Simulation summary

zirconium tungsten silicide (Zr2WSi2) (P4/mbm, No. 127) by r²SCAN => D(E) averaged from about 0.2 eV below to about 0.2 eV above E_F 0.308 states/eV per atom
HgBe3S3Se (Pmm2) by HSE => mean atomic volume 17 Å³/atom
cesium sodium manganese hydride (CsNaMnH6) (F-43m, No. 216) by N12-SX => calculated band gap 4.2 eV
Cr-Ir compound CrIr3 (Pm-3m, No. 221), +0.75% uniaxial strain parallel to [111] by DFT-LDA => D(E) averaged from about 0.2 eV below to about 0.2 eV above E_F 0.737 states/eV per atom, Fermi velocity averaged over the Fermi surface 5.610 10⁵ m/s, degree of spin polarisation around E_F 34.67 %, maximum local spin moment 1.341 μ_B, E_strained − E_unstrained 1.615 meV/atom, stress along the uniaxial loading direction (positive for tension) 5.226 GPa